Simulation summary

With PET-MAD-S 1.6 (machine-learned potential), we obtain for orthorhombic InGa3PSb3 (Amm2) (+3% biaxial strain in the (100) plane, other dimensions held) a strain-induced change in total energy of 18.56 meV atom⁻¹ and a direction-averaged in-plane stress σip (positive for tension) of 3.300 GPa.

Calculations on monoclinic HfV2SnS8 (P2/m) (spins ferromagnetic) with HSE06+D3(BJ) yield a formation energy from the elements of -1.12 eV per atom.

With r2SCAN meta-GGA, we obtain for orthorhombic VRuCoPt (Pmmm) a compression modulus of 287 GPa.

With GFN1-xTB (tight binding), we obtain for trigonal Ag8Cu (P-3m1) a min. optical phonon freq. at Γ (imag. as negative) of 23.72 cm^-1.

Calculations on monoclinic Li2YAsO4 (P2/m) with DFT (PBEsol) yield a computed band gap Eg of 1.52 eV.

With GAM, we obtain for tetragonal RhNi3Cu4 (I4/mmm) (at 15 GPa) a total magnetic moment per atom of 0.22 μB/atom.

Calculations on rhombohedral Sn (R-3m) with r2SCAN+SOC yield a DOS near EF (about ±0.2 eV) of 0.523 states/eV per atom and a mean Fermi speed of 13.12 10⁵ m/s.

With r2SCAN+D3(BJ), we obtain for triclinic C10H10Cl2CdN6O2 (P-1) (+2.4% biaxial strain in the (001) plane, other dimensions held) (remark: doubtful) an average electron effective mass of 4.69 m_e.